Simulation summary

* monoclinic barium bismuth oxide [C2/m, #12], biaxially strained by +0.5% in the (001) plane: SevenNet-0 (machine-learned potential) energy relative to the unstrained structure 0.412 meV per atom, mean in-plane stress (negative in compression) 0.761 GPa
* GeO₄Si [Cmmm, #65], shear strain of +2.25% between the [001] and [100] directions: DFT-PBE energy relative to the unstrained structure 2.900 meV per atom, shear stress σ_s 4.622 GPa